Computed values

Formula  System  Functional  Remark  Ta-O WBO (bond to leaving group)
the second transition state in the aqueous cleavage of the Ta-O bond of TaO(OH)2-OTaO(OH)2 (a cluster model of Ta2O5) by HF2⁻ with NH4⁺  3 further explicit waters, etchant at 1 mol/L, its parts already together, a path on which the metal first binds the new group; at this point: Ta-F forms  ωB97M-V/SMD//B3LYP-D4  the vibrations don't confirm a saddle  0.84